InVO2 (C2/m) was studied in r2SCAN+U, where its elastic tensor component C<sub>11</sub> equals 196 GPa, its elastic tensor component C<sub>12</sub> equals 66.1 GPa, its elastic tensor component C<sub>13</sub> equals 87.5 GPa, its elastic tensor component C<sub>22</sub> equals 284 GPa, its elastic tensor component C<sub>23</sub> equals 69.1 GPa and its elastic tensor component C<sub>33</sub> equals 364 GPa.
C6H10O6 (C2) was studied in r2SCAN+rVV10, where its elastic tensor component C<sub>44</sub> equals 4.8 GPa, its elastic tensor component C<sub>55</sub> equals 4.3 GPa, its elastic tensor component C<sub>66</sub> equals 7.8 GPa, its elastic tensor component C<sub>15</sub> equals -2.8 GPa, its elastic tensor component C<sub>25</sub> equals 0.4 GPa and its elastic tensor component C<sub>35</sub> equals 2.2 GPa.